[rVV10] YClBr2 in C2/m, 2D form, thickness 1 layer: E_vac − E_VBM = 7.62 eV
[MACE-MPA-0 (machine-learned potential)] TiNi9Sb2 in P4/mmm, neutral Ni vacancy (site 2 of 4), 48-atom cell, from the pure elements: formation energy E_f = 0.54 eV